Simulation summary

Cu2ZnSnO4 in P-1, no. 2, P-1 order / BLYP (remark: doubtful: it includes the strain energy of another functional's geometry) / E_f: -1.1 eV per atom
Sr3Ta2TiO9 in P-3m1 / revTPSS / E_f: -3.0 eV per atom